We ran r²SCAN on V5B2Si (I4/mcm) (+2% uniaxial strain along [110]) and found that its cell length a is 5.804 angstrom, its lattice constant c is 10.66 angstrom, its mass per unit volume is 5.631 g/cm3, its mean nearest-neighbour distance is 2.184 angstrom, its shortest V nearest-neighbour distance is 2.230 angstrom and its longest center-to-vertex distance in the V coordination polyhedron is 2.666 angstrom. As measured, unstrained V5B2Si (T2, I4/mcm) has a = 5.81, c = 10.79 Å (X-ray powder diffraction).
We ran GGA-PBEsol on InYN2 (P4/mmm) and found that its cell length a is 3.372 angstrom, its lattice constant c is 4.770 angstrom, its mass per unit volume is 7.093 g/cm3, its mean nearest-neighbour distance is 2.385 angstrom, its shortest N nearest-neighbour distance is 2.385 angstrom and its longest center-to-vertex distance in the N coordination polyhedron is 2.385 angstrom.
When RuTaS4 (P21/c) (at 5 GPa) is calculated with r²SCAN, the cell length a is 5.883 angstrom, the b-axis lattice constant is 5.744 angstrom, the lattice constant c is 5.796 angstrom, the mass per unit volume is 6.957 g/cm3, the mean nearest-neighbour distance is 2.358 angstrom and the shortest Ta nearest-neighbour distance is 2.413 angstrom.
We ran GGA-PBEsol on TiHfSr2O6 (Amm2) (-0.8% biaxial strain in the (010) plane) and found that its cell length a is 7.857 angstrom, its b-axis lattice constant is 5.726 angstrom, its lattice constant c is 5.692 angstrom, its mass per unit volume is 6.454 g/cm3, its mean nearest-neighbour distance is 2.067 angstrom and its shortest Sr nearest-neighbour distance is 2.634 angstrom.
When CdSiNSb (P3m1) (+0.75% uniaxial strain along [1-100]) is calculated with GGA-PBE, the cell length a is 3.932 angstrom, the lattice constant c is 6.559 angstrom, the mass per unit volume is 5.250 g/cm3, the mean nearest-neighbour distance is 2.094 angstrom, the shortest Si nearest-neighbour distance is 1.711 angstrom and the longest center-to-vertex distance in the Si coordination polyhedron is 1.711 angstrom.
When Na4TlMnO4 (Pmn21) is calculated with PBE+U, the cell length a is 8.591 angstrom, the b-axis lattice constant is 5.974 angstrom and the lattice constant c is 5.993 angstrom.
We ran r²SCAN on WTiSi4 (Amm2) (-1.2% biaxial strain in the (001) plane) and found that its cell length a is 3.803 angstrom, its b-axis lattice constant is 3.331 angstrom, its lattice constant c is 13.06 angstrom, its mass per unit volume is 6.903 g/cm3, its mean nearest-neighbour distance is 2.527 angstrom and its shortest W nearest-neighbour distance is 2.583 angstrom.
We ran PBE+D3(BJ) on ScSbSe2Te (R3m) and found that its cell length a is 3.984 angstrom, its lattice constant c is 28.62 angstrom, its mass per unit volume is 5.728 g/cm3 and its mean nearest-neighbour distance is 2.791 angstrom.